According to HSE06 ΔSCF on r2SCAN+rVV10 geometries, a C atom (in CH3Ga; bonded to 3 H and Ga) of the adsorbed product of the step O-H* + O-GaMe2* → (O)2GaMe* + CH4 (earlier: GaMe3 binds at O-H and loses Me as CH4) on a-SiO2 (4.1 OH/nm²) (areal coverage of 0.69 per square nanometer) (remark: its lab check passed, but had no case like this; one small patch, and a learned potential made the glass; the surface is metastable, as it has a lower form; the product may have lower forms) has a C 1s BE (vs. E_vac of the adsorbate-free surface, one-point calibration to experiment) of 290.40 eV.